Compound & Space group & Case & Method & Remark & Result \\
\hline
CdZn2SeTe2 & I-4m2 & (100) surface, 10.7 Å film & DFT (LDA) & doubtful: it includes the strain energy of another functional's geometry & E$_{surf}$ 0.38 J/m2 \\
RuGa$_2$Al$_6$ & P31m & neutral Ga-on-Al antisite defect (13-fold site), 27 atoms/cell & hybrid DFT (HSE06) & - & electronic DOS in a window of about ±0.4 eV centered on the Fermi energy 0.207 states/eV per atom \\
cesium hexachlororuthenate(IV) & Fm$\bar{3}$m & - & DFT (r2SCAN) & - & net magnetic moment μ 0.22 μ_B/atom \\
Fe$_3$Co$_2$Pt$_4$Ni & Pmm2 & (110) surface, film 8.6 angstroms in thickness & hybrid DFT (HSE06) & - & calculated E$_{gap}$ 0.00 eV \\